{"formula": "clean 2×1-reconstructed Si(001) surface containing rebonded SB steps", "case": "reaction PH3(g) → PH2* + H* (dissociative adsorption) at two neighbouring rebonded atoms at a step's foot (bare Si and bare Si), slab model with a 4.73 nm² lateral cell", "xc": "rev-vdW-DF2//r2SCAN+rVV10", "remark": "r2SCAN+rVV10 missed its lab check on barriers; a structure isn't fully relaxed; its electronic state is in doubt; other bonds change too; the steps were kept buckled, though a level form with spins is lower in some methods", "reverse barrier height E_b,rev [eV]": 1.33}
{"formula": "YF3(010) surface", "case": "ligand transfer F* + SiCl2(CH3)2 → Cl* + SiFCl(CH3)2, which hands Cl to a top Y atom (originally bonded to 8 F), periodic surface cell, 1.66 nm² in area", "xc": "ωB97M-V//r2SCAN+rVV10", "remark": "r2SCAN+rVV10 missed its lab check on barriers; a higher saddle may lie on the way; the saddle covers only a later part of the step; the saddle covers only part of the step", "energy barrier of the back reaction from the adsorbed products [eV]": 1.10}
{"formula": "model 2 of the a-SiO2/a-InGaZnO4 interface with a nearby oxygen vacancy", "case": "1.8 Å into the amorphous SiO2 from interface 1, total charge 0, reaction: Si-Si + HF → Si-F + H-Si", "xc": "RPBE", "remark": "one path at one site in one model; may include a change elsewhere in the stack; not checked against measurements", "back-reaction barrier, E_b,rev [eV]": 3.02}
{"formula": "F/α-cristobalite SiO2(101) at a coverage of 4.9 nm⁻²", "case": "etch step (*O)SiF3 + HF(g) + H2O(g) → *OH + H2O(g) + SiF4(g) (HF breaking the last Si-O back bond, with H2O as the proton's relay; once the site has reacted with 2 HF), simulation box with 1.63 nm² in-plane area", "xc": "HSE06-D3(BJ)//r2SCAN+rVV10 with a ωB97M-V cluster correction", "remark": "r2SCAN+rVV10 missed its lab check on barriers; a higher saddle may lie on the way; the saddle covers only a later part of the step; the saddle covers only part of the step", "energy barrier for the back reaction from the adsorbed product complex [eV]": 0.74}
{"formula": "near-interface Ga dangling bond backed by three N, Si3N4 on GaN(1-100)", "case": "0.7 Å into the GaN from interface 1, total charge 0, reaction: Ga• + H2 → Ga-H + H", "xc": "LC-ωPBE", "remark": "one path at one site in one model; the end was held apart, and is no minimum; a doubtful saddle; no saddle lies above both ends; not checked against measurements", "back-reaction barrier, E_b,rev [eV]": 0.00}
{"formula": "H-terminated Si0.5Ge0.5(100)-(2×1) with one H per dimer atom", "case": "etch step (*Si)Si(OH)3 + H2O(g) → *SiH + Si(OH)4(g) (H2O breaking the last Si-Si back bond; once the site has reacted with 2 H2O), reactant geometry at the Si center: r(Si-O) = 1.63, 1.64, 1.65 Å, r(Si-Si) = 2.36 Å, the 2.36 Å bond dissociates, in-plane cell area 1.22 nm²", "xc": "HSE06-D3(BJ)//r2SCAN+rVV10", "remark": "r2SCAN+rVV10 missed its lab check on barriers; may include the relief of strain in an etched pit; one random arrangement of the alloy", "energy barrier for the back reaction from the adsorbed product complex [eV]": 2.49}
{"formula": "a Si dangling bond (backed by two N and one O) near the interface of Si2N2O on Si(001)", "case": "3.5 Å into the amorphous Si2N2O from interface 1, total charge 0, reaction: Si• + HCl → Si-Cl + H", "xc": "HSE06", "remark": "one path at one site in one model; an end point may not be fully relaxed; more than one step, with one saddle converged; the products have a lower arrangement; not checked against measurements", "back-reaction barrier, E_b,rev [eV]": 0.17}
{"formula": "dangling bond of N3≡Ga• type near the SiO2 interface with both polar faces of Al0.25Ga0.75N", "case": "0.6 Å into the Al0.25Ga0.75N from interface 1, the metal face, (0001), of Al0.25Ga0.75N against SiO2, total charge 0, reaction: Ga• + HF → Ga-F + H", "xc": "HSE06", "remark": "one path at one site in one model; the released atom ends up bonded, not free; an end point may not be fully relaxed; more than one step, with one saddle converged; the path dips below its end; not checked against measurements", "back-reaction barrier, E_b,rev [eV]": 1.04}
{"formula": "β-Si3N4(0001) (NH2: 6.0 nm⁻², NH: 6.0 nm⁻²)", "case": "etch step (*N)2(*NH)SiF + HCl(g) + NH3(g) → (*N)2SiClF···*NH2 + NH3(g) (HCl adding across the Si-N back bond (to *NH), with NH3 as the proton's relay), simulation box with 1.50 nm² in-plane area", "xc": "r2SCAN+rVV10", "remark": "this method missed its lab check on barriers; a higher saddle may lie on the way; the saddle covers only a later part of the step; the saddle covers only part of the step", "backward barrier from a reaction intermediate [eV]": 1.78}
{"formula": "unpassivated TiN(100) surface", "case": "reaction Hf(NMe2)3* → Hf(NMe2)2* + NMe2* (further dissociation; following Hf(NMe2)4 → Hf(NMe2)3* + NMe2*; the grafted Hf is bonded to one N of the surface), slab model with a 1.16 nm² lateral cell", "xc": "rev-vdW-DF2//r2SCAN+rVV10", "remark": "not checked against measurements; its electronic state is in doubt; other bonds change too", "reverse barrier height E_b,rev [eV]": 0.92}
{"formula": "a regular O atom near the interface of amorphous Al2O3 on ZnO(11-20)", "case": "0.8 Å into the amorphous Al2O3 from interface 2, total charge +1, reaction: O-H → H on another O, sought towards the channel's middle", "xc": "r²SCAN", "remark": "one path at one site in one model; the products have a lower arrangement; not checked against measurements", "back-reaction barrier, E_b,rev [eV]": 1.00, "energy of the final state relative to the initial state [eV]": 0.12}
{"formula": "chlorinated rutile TiO2(110) surface with 2.6 terminal and 2.6 bridging Cl atoms per nm²", "case": "etch step *TiCl + HCl(g) → *TiCl-Cl + H (on 1 O) (HCl splitting its H-Cl bond), periodic surface cell, 1.15 nm² in area", "xc": "rev-vdW-DF2//r2SCAN+rVV10", "remark": "not checked against measurements; a higher saddle may lie on the way; includes the strain of a crowded layer; other bonds change too; sensitive to the slab's thickness; the product isn't quite the equation's; the saddle covers only a later part of the step; the saddle covers only part of the step", "transition-state energy relative to the final state, E_TS − E_FS [eV]": 0.43}
{"formula": "fluorinated (010)-oriented beta-phase Ga2O3, fluorine areal density 11.6×10¹⁴ cm⁻²", "case": "ligand transfer F* + AlCl(CH3)2 → CH3* + AlFCl(CH3), which hands CH3 to a top Ga atom (originally bonded to 3 F and 2 O), periodic surface cell, 1.37 nm² in area", "xc": "RPBE//r2SCAN+rVV10", "remark": "r2SCAN+rVV10 missed its lab check on barriers; a higher saddle may lie on the way; the saddle covers only a later part of the step; the saddle covers only part of the step; the saddle may be that of another motion; the surface is metastable, as it has a lower form", "energy barrier of the back reaction from the adsorbed products [eV]": 0.24}
{"formula": "clean Si(001) 2×1", "case": "reaction Si2H6(g) → Si2H5* + H* (dissociative adsorption; Si2H5 goes to the Ga atom and H to the Si atom) at the two atoms of one dimer (bare Si and bare Ga), slab model with a 2.36 nm² lateral cell", "xc": "HSE06-D3(BJ)//r2SCAN+rVV10", "remark": "r2SCAN+rVV10 missed its lab check on barriers; its electronic state is in doubt; one fragment hasn't reached its own site; other bonds change too", "reverse barrier height E_b,rev [eV]": 0.63}
{"formula": "an O vacancy near the interface of amorphous Al2O3 on amorphous SiO2", "case": "1.2 Å into the amorphous Al2O3 from interface 1, total charge +2, reaction: H in the O vacancy + H on a nearby anion → the vacancy + H2", "xc": "HSE06", "remark": "one path at one site in one model; more than one step, with one saddle converged; not checked against measurements", "back-reaction barrier, E_b,rev [eV]": 0.50}
{"formula": "Ga dangling bond with two As and one O back-bond near the Al2O3/cation-terminated In0.5Ga0.5As(001) interface", "case": "0.5 Å into the In0.5Ga0.5As from interface 2, the lower cation-terminated (001) face of In0.5Ga0.5As against Al2O3, total charge 0, reaction: Ga-H + H2O → Ga-OH + H2", "xc": "r²SCAN", "remark": "one path at one site in one model; an end point may not be fully relaxed; more than one step, with one saddle converged; the path dips below its end; the products have a lower arrangement; not checked against measurements", "back-reaction barrier, E_b,rev [eV]": 0.44}
{"formula": "vacant oxygen site near the boundary between amorphous Al2O3 and the (-201) face of β-phase Ga2O3", "case": "6.0 Å into the β-Ga2O3 from interface 1, total charge 0, reaction: the O vacancy + H2 → 2 H on its cations", "xc": "HSE06", "remark": "one path at one site in one model; the H2 is bound to the site; not checked against measurements", "back-reaction barrier, E_b,rev [eV]": 1.84}
{"formula": "InF3(01-12)", "case": "ligand transfer F* + AlCl(CH3)2 → Cl* + AlF(CH3)2, which hands Cl to a top In atom (originally bonded to 6 F), 1.17 nm² cell", "xc": "HSE06-D3(BJ)//r2SCAN+rVV10", "remark": "r2SCAN+rVV10 missed its lab check on barriers; a higher saddle may lie on the way; a lower path may exist; other bonds change too; the barrier may be largely the molecule's release from another site; the saddle may be that of another motion", "energy barrier of the back reaction from the adsorbed products [eV]": 1.71, "overall activation barrier including product desorption (maximum energy increase from any state to a subsequent one) [eV]": 2.59}
{"formula": "fluorinated wurtzite ZnO(0001), with 5.6 bridging F per nm²", "case": "etch step *ZnF2 + *O + HF(g) + H2O(g) → *ZnF2-F + *O-H + H2O(g) (HF splitting its H-F bond over ZnF2 and O, with H2O as the proton's relay), periodic surface cell, 1.08 nm² in area", "xc": "r2SCAN+rVV10", "remark": "not checked against measurements; a higher saddle may lie on the way; other bonds change too; the barrier may be largely the molecule's release from another site; the polar slab has an unscreened field; the product isn't quite the equation's", "energy barrier of the back reaction from the adsorbed products [eV]": 1.06}
{"formula": "Si dangling bond backed by two O and one Si near the SiO2/Si(001) interface (model 2)", "case": "0.9 Å into the amorphous SiO2 from interface 1, total charge 0, reaction: Si• + H2O → Si-OH + H", "xc": "HSE06", "remark": "one path at one site in one model; the bonds that change differ from those named; not checked against measurements", "back-reaction barrier, E_b,rev [eV]": 0.65}
{"formula": "near-interface Si dangling bond with one Si–Si and two Si–O back bonds in a stack of SiO2 on Si0.75Ge0.25(110) coherently strained to Si", "case": "1.4 Å into the amorphous SiO2 from interface 1, total charge 0, reaction: Si-H + H2O → Si-OH + H2", "xc": "RPBE", "remark": "one path at one site in one model; the products have a lower arrangement; not checked against measurements", "back-reaction barrier, E_b,rev [eV]": 1.44, "energy of the final state relative to the initial state [eV]": 0.22}
{"formula": "clean Si(001)-2×1, strained by −1.5% in its plane", "case": "reaction In (second layer) + Si (top layer) → In (top layer) + Si (second layer) (direct exchange between the top two layers; the two bonded atoms swap places directly, with no adatom or vacancy to help), 2.29 nm² cell", "xc": "RPBE//r2SCAN+rVV10", "remark": "not checked against measurements; its electronic state is in doubt; the surface rearranged as it relaxed", "reverse barrier height E_b,rev [eV]": 1.37}
{"formula": "V_O near the a-HfO2/a-SiO2 interface", "case": "1.2 Å into the amorphous HfO2 from interface 1, total charge +2, reaction: H in the O vacancy + H on a nearby anion → the vacancy + H2", "xc": "HSE06", "remark": "one path at one site in one model; an end point may not be fully relaxed; may include a change elsewhere in the stack; not checked against measurements", "back-reaction barrier, E_b,rev [eV]": 0.89}
{"formula": "regular Al-O bonding site near the all-amorphous interface of Al2O3 on InGa3Zn2O8", "case": "1.9 Å into the amorphous Al2O3 from interface 1, total charge 0, reaction: Al-O + H2 → Al-H + H-O", "xc": "RPBE", "remark": "one path at one site in one model; the bonds that change differ from those named; the end is hardly a minimum; not checked against measurements", "back-reaction barrier, E_b,rev [eV]": 0.02, "energy of the final state relative to the initial state [eV]": 0.90}
{"formula": "near-interface regular oxygen atom, a-HfO2 on a-In3GaZn2O8", "case": "3.9 Å into the amorphous In3GaZn2O8 from interface 2, total charge +1, reaction: O-H → H on another O, sought towards the channel's middle", "xc": "r²SCAN", "remark": "one path at one site in one model; the products have a lower arrangement; not checked against measurements", "back-reaction barrier, E_b,rev [eV]": 1.07, "energy of the final state relative to the initial state [eV]": -0.89}
{"formula": "silicon dangling bond back-bonded to three carbon atoms near the interface of SiO2 with the (11-20) face of 4H-SiC", "case": "0.8 Å into the 4H-SiC from interface 2, total charge 0, reaction: Si-H → bare Si + H in a nearby bond", "xc": "RPBE", "remark": "one path at one site in one model; the bonds that change differ from those named; an end point may not be fully relaxed; a higher saddle may be missing; more than one step, with one saddle converged; the path dips below its end; the same calculation in HSE06 missed its lab check", "back-reaction barrier, E_b,rev [eV]": 1.28}
{"formula": "clean Si(001)-2×1, strained by +1.5% in its plane", "case": "reaction Sb (second layer) + Si (top layer) → Sb (top layer) + Si (second layer) (direct exchange between the top two layers; the two bonded atoms swap places directly, with no adatom or vacancy to help), 2.44 nm² cell", "xc": "HSE06-D3(BJ)//r2SCAN+rVV10", "remark": "not checked against measurements; a bare dimer is flat rather than buckled in some state; a structure isn't fully relaxed; its electronic state is in doubt; on this stretched face a flat dimer may be lower", "reverse barrier relative to an intermediate state [eV]": 2.19}
{"formula": "silicon dangling bond with two Si neighbors and one O neighbor, near the interface of a HfO2/SiO2 bilayer on Si(001)", "case": "0.5 Å into the Si from interface 4, the lower (001) face of Si against SiO2, total charge +1, reaction: Si-H → bare Si + H in a nearby bond", "xc": "HISS", "remark": "one path at one site in one model; the same calculation in HSE06 missed its lab check", "back-reaction barrier, E_b,rev [eV]": 1.04}
{"formula": "GaN(0001), with OH on three in four of the top Ga atoms and H2O on the rest", "case": "reaction O-H* + Hf(NMe2)4 → O-Hf(NMe2)3* + HNMe2 (first ligand exchange), 1.05 nm² cell", "xc": "rev-vdW-DF2//r2SCAN+rVV10", "remark": "r2SCAN+rVV10 missed its lab check on barriers; a barrierless path may exist; a lower path may exist; other bonds change too; the polar slab has an unscreened field", "reverse barrier height with respect to the products in their adsorbed state [eV]": 1.48}
{"formula": "a regular Si-Si bond near the interface of SiO2 on relaxed Si0.25Ge0.75(001)", "case": "0.7 Å into the Si0.25Ge0.75 from interface 2, total charge +1, reaction: Si-H-Si → Si-Si + H on a nearby anion", "xc": "HISS", "remark": "one path at one site in one model; the products have a lower arrangement; not checked against measurements", "back-reaction barrier, E_b,rev [eV]": 1.60, "energy of the final state relative to the initial state [eV]": 0.52}